First-principles data

GaMe3 adsorbed on GaAs(100)-(2×2), ending in As-S pairs, coverage 0.78 per nm², reacted: split into GaC2H6 (on As and S) and CH3 (on As), 1 Ga-C bond opened / ωB97M-V//r2SCAN+rVV10 (remark: not checked against measurements; other products may be lower) / reactive adsorption energy E_ads vs. gas-phase adsorbate (more negative = stronger binding): -2.23 eV
pristine Rh(111), ordered monolayer of the carboxylic acid C7H6O2 (R-COOH → RCOO* + ½ H2, R = phenyl), packing density 3.22 molecules/nm², 1 per supercell / r2SCAN+rVV10 on rev-vdW-DF2 geometries (remark: not checked against measurements) / average reaction energy per adsorbate (uncoated surface and gas as reference, negative = favourable): -1.30 eV / substrate workfunction (WF) before SAM deposition: 5.25 eV
Cl loss from TiCl₄* to form TiCl₃* and Cl* on the Si-terminated (111) facet of C54-type TiSi₂ already bearing 17.6 H adatoms per nm², in-plane cell area 1.36 nm² / r2SCAN+rVV10//rev-vdW-DF2 (remark: the same calculation in rev-vdW-DF2 missed its lab check on clean surfaces' barriers; the surface itself rearranges; the layer has a lower arrangement that the search missed; the barrier may be too high, as the path starts above the reactants' lowest state; the search may have missed a lower arrangement of the layer; may include a further rebuilding of the surface) / energy barrier for the surface reaction from the adsorbed initial state: 0.75 eV
amorphous gallium-zinc oxide (5:1 Ga:Zn), O vacancy holding one H (charge 0; as H on metal; the missing O was bonded to 3 Ga; nearest metals Ga at 1.6 Å, Ga at 1.7 Å, Ga at 2.3 Å, Ga at 3.3 Å and Ga at 3.4 Å) / LAK on r2SCAN geometries (remark: not checked against measurements; a learned potential made the glass; this form is never the stable one in HSE06) / root-mean-square width of the entire electron spin resonance spectrum arising from indium, gallium and hydrogen hyperfine interactions: 106.9 mT / second-moment width √M_2 of the full In, Ga and H ESR hyperfine envelope omitting the nucleus with the largest share of M_2: 11.5 mT / participation ratio (PR) of the spin density as a fraction of a roughly 170-atom cell: 0.036
gaseous RhCp(NCMe), name: (acetonitrile)(cyclopentadienyl)rhodium / binary-encounter-Bethe (BEB) theory on G0W0 levels//ωB97X-D3(BJ) (remark: not checked against measurements) / peak total electron-impact ionisation cross-section: 26.1 Å² / electron energy at the ionization cross section maximum: 74 eV
ordered Hf₀.₅Zr₀.₅O₂ (Pc), Hf-site Rh, total magnetic moment 1 μB for q = -2 and 0 μB for q = -3, metastable configuration at q = -2 / HSE06 (remark: the host also self-traps holes; such energies were too low in their lab check) / vertical emission energy for radiative hole capture at charge state -3: 2.46 eV / Franck-Condon photoionization energy for hole release from charge -2: 4.80 eV
loss of one H atom from adsorbed CH₃CC to the Al/Ru-terminated RuAl(110) surface, leaving CH₂CC* and H* / harmonic transition-state theory on optB88-vdW//rev-vdW-DF2 (remark: the same calculation in rev-vdW-DF2 missed its lab check on barriers) / log10 k_fwd (s⁻¹) at 200 °C: 5.3 / log10 k_fwd (s⁻¹) at 300 °C: 6.7 / log10 k_fwd (s⁻¹) at 400 °C: 7.6 / common logarithm of the rate constant of the back reaction in s⁻¹ per site, at 300 °C and unit coverages: 7.3
H-covered NbN(100) at a coverage of 1.3 H atoms/nm², starting from the clean surface, removal of one surface atom as NbH(g), surface area of 0.78 nm² per cell / RPBE//r2SCAN+rVV10 (remark: not checked against measurements; an upper bound) / ΔE_removal at the most favorable site found, with any ligands drawn from the surface: 7.37 eV
GaInO₄Zn (R3m), Ga-site Sn, modeled as ordered, q = +1 defects at 1E20/cm³, 300 K, single-mode relaxation-time approximation, no phonon scattering by electrons or holes / PBEsol (partly with r2SCAN force constants) + T-matrix and Boltzmann transport (remark: the same calculation in r2SCAN missed its lab check on dopants that give free carriers; the defect's scattering is probably a little low; the real, disordered material conducts heat much less well) / phonon mean free path (MFP) at which cumulative κ reaches 50% of the total: 190 nm
W (Im3̄m), ordered alloy with Bi substituting for 1 of 16 W atoms, W₁₅Bi (Pm-3m), neutral cell, [100] uniaxial tension with lateral and shear stresses relaxed / r2SCAN / true tensile stress σ at ε = 1%: 3.16 GPa / true tensile stress σ at ε = 2.5%: 7.45 GPa / true tensile stress σ at ε = 5%: 13.5 GPa / true tensile stress σ at ε = 7.5%: 18.2 GPa / true tensile stress σ at ε = 10%: 21.1 GPa / true tensile stress σ at ε = 12.5%: 22.6 GPa
alpha-quartz O₂Si (P3₂21), Si-site Hf next to interstitial Li, charge 0, spin 1/2, about C2 symmetry, nucleus: Li with 4 O at 1.82 to 1.98 Å and 1 Si at 2.57 Å, part of the defect, 2.9 Å from the atom with the most spin / PBEsol on HSE06 geometries (remark: this charge is never the stable one) / isotropic HFCC of ⁷Li: 12.4 MHz / anisotropic ⁷Li hyperfine constant b (A∥ = a + 2b): 0.55 MHz / ⁷Li quadrupolar coupling constant C_Q: -0.14 MHz / local spin population from Voronoi analysis: 0.010 electrons
bare Ru(0001) surface, band of the antisymmetric C-H stretch of CH3 bonded to three Ru (2 modes per cell) at the reacting site after the step OMe* → O* + CH3* (earlier: OMe is adsorbed alone), in-plane cell area of 1.0 nm² / PBEsol (remark: such values missed their lab check in r2SCAN+rVV10; the product may have lower forms) / intensity-weighted band center in the harmonic approximation: 2721 cm⁻¹
ruthenium substituting for aluminum at the coincidence interface of NiAl(110) with two graphene layers, 1 solute per 1.04 nm², 9:20 surface-cell coincidence, twist 30°, graphene strain 0.8% and -1.2% / rev-vdW-DF2 (remark: not checked against measurements; an idealized interface, with no sites tried inside the graphene) / min E_seg vs. substitutional solute in bulk NiAl (E_seg < 0: segregation favored): 0.00 eV
gas-phase dissociative ionization e⁻ + GaCl(NEt2) → Ga(NEt2)⁺ + Cl + 2 e⁻ / CCSD(T)//ωB97X-D3(BJ) (remark: not checked against measurements) / reaction threshold energy from thermochemistry at 0 K: 9.81 eV
diamond (Fd-3m) with As on 0.781% of the C sites (1.4×10²¹ cm⁻³), periodic array of neutral dopants, at the undoped r2SCAN lattice, no spin-orbit coupling / LAK on r2SCAN geometries (remark: not checked against measurements) / doping-induced shift of the lowest level of the split conduction band edge: -0.210 eV / spectral weight of the lowest level formed by splitting of the conduction band edge E_c: 53 % / energy of the second-lowest split conduction-band-edge level in the doped crystal relative to the undoped edge: -0.057 eV / spectral weight of the second-lowest level of the split conduction band edge: 44 %
1T-PtS₂ monolayer, free-standing, with adjacent upper-face and lower-face S vacancies at minimum separation and one Cd atom, at the first-order saddle point of the penetration path / r2SCAN+rVV10 / out-of-plane distance from the center plane of the sheet: 1.51 Å / Bader charge of Cd: 0.60 e / Hirshfeld magnetic moment of Cd: 0.10 μ_B / net spin moment: 0.0 μ_B / nearest-neighbor Cd–Pt distance: 2.59 Å / sheet distortion energy (E_dist): 2.29 eV
CrF₃(011̄2) (5-fold-coordinated site), reaction Cr* + 3 F* + 3 CH4(g) → Cr vacancy + Cr(CH3)3(g) + 3 HF(g) at a top Cr atom (originally bonded to 5 F), surface area of 1.27 nm² per cell / HSE06-D3(BJ)//r2SCAN+rVV10 (remark: r2SCAN+rVV10 missed its lab check on which materials etch; includes a rearrangement of the surface) / overall ΔE per removed atom: 10.67 eV
Br adsorbed on clean Si(111)-2×2 (adatom and rest-atom structure), 3.9 atoms/nm², reaction 1/2 Br2(g) → Br(surface), surface area of 1.53 nm² per cell / r2SCAN+rVV10 (remark: this method missed its lab check on metals) / mean differential reaction energy over the range from zero to this coverage: -2.43 eV / mean differential reaction energy over the coverage step from 2.6 per nm² to this coverage: -2.38 eV
bond cleavage in HCHO* to yield HCO* and H* on Mo(110) with an acetylacetonate adlayer of 2.3 ligands nm⁻², 1.75 nm² cell, acac: acetylacetonate / rev-vdW-DF2 (remark: this method missed its lab check on clean surfaces' barriers; the layer has a lower arrangement that the search missed; the clean surface's cell may differ in width) / change in transition-state energy from the clean surface, with both energies relative to the gas: 0.29 eV
GeS₂ glass, reaction Ge-S + HCl → Ge-Cl + H-S of one molecule with one Ge-S bond, minimum from a search over such bonds / r2SCAN on r2SCAN+rVV10 geometries (remark: the same calculation in r2SCAN+rVV10 missed its lab check on reaction energies; a learned potential made the glass; includes a settling of the glass itself) / E(product) − E(empty glass) − E(free molecule): -0.98 eV
a free-standing (001) film of 6 cation layers cut from antipolar orthorhombic (Pbca) HfO2, indexed on a 10.0 × 5.2 × 5.0 Å cell, bare, doped with 2 Y for Hf and 1 O vacancy per 52 Å² cell, dopants in the second cation layer / r2SCAN+rVV10 (remark: not checked against measurements; includes a lasting rearrangement of the host; includes a move of the O vacancy to the surface) / mean change on doping in the bond vectors of cation layer 1, counted from the face near the dopants: 0.59 Å / mean change on doping in the bond vectors of cation layer 2, counted from the face near the dopants: 0.45 Å / mean change on doping in the bond vectors of cation layer 3, counted from the face near the dopants: 0.17 Å / mean change on doping in the bond vectors of cation layer 4, counted from the face near the dopants: 0.04 Å / mean change on doping in the bond vectors of cation layer 5, counted from the face near the dopants: 0.02 Å / mean change on doping in the bond vectors of cation layer 6, counted from the face near the dopants: 0.01 Å
gaseous IrS2, name: iridium disulfide / binary-encounter-Bethe (BEB) theory on G0W0 levels//ωB97X-D3(BJ) (remark: not checked against measurements; spin-contaminated) / peak total electron-impact ionisation cross-section: 14.1 Å² / electron energy at the ionization cross section maximum: 64 eV
α-Al2O3 (R-3c), Ge on Al's site next to Hf on Al's site, charge -2, atom: Hf with 6 O at 1.98 to 2.21 Å, part of the defect / PBEsol ΔSCF on r2SCAN geometries (remark: such values missed their lab check, which had only other elements; the frozen core may make Hf's shifts 10 to 20% too large; less sure, as charge may have moved towards the hole) / Hf 4f core-level binding energy shift relative to substitutional Hf on the Al site in charge state +1: -2.72 eV
ordered Mg₀.₁₂₅Zn₀.₈₇₅Se (F4̄3m), interstitial W, chemically ordered alloy / HSE06 (remark: a lower state may be missing; this method missed its lab check on levels) / 300 K emission peak width (FWHM) for capture of a CBM electron by the +3 charge state: 0.30 eV